Computed values

formula  symmetry  system  functional  average DOS within approximately ±0.2 eV of the Fermi level [states/eV per atom]
BaLaSn2O6  R32  at 12 GPa  LAK  0.105
TiCoNiSi6 (titanium cobalt nickel silicide)  Imm2, no. 44  -  PBEsol  0.472
ordered Ta0.4Nb0.6N  C2/m, no. 12  pressure: 8 GPa  AM05  0.384
LaFeSi (lanthanum iron silicide)  P4/nmm, no. 129  -  r2SCAN  0.906